Calculations on Mg5CdZn2O8 (magnesium cadmium zinc oxide) (space group P4/mmm) with MACE-MPA-0 (machine-learned potential) (remark: without LO-TO splitting) yield a highest-frequency Γ mode without LO–TO splitting of 567 cm⁻¹.